At the DFT-r2SCAN level, PtCu4 (space group I4/m) shows a volume of 12 Å³/atom.

At the DFT-r2SCAN level, BaSrAg4S4 (space group C2/m) shows a volume of 23 Å³/atom.

According to optB88-vdW, MgSc3O (space group Pm-3m) has a bulk modulus of 87 GPa.

At the DFT-PBEsol level, MoIr5 (space group Cmmm) (P = 16 GPa) shows a volume of 14 Å³/atom.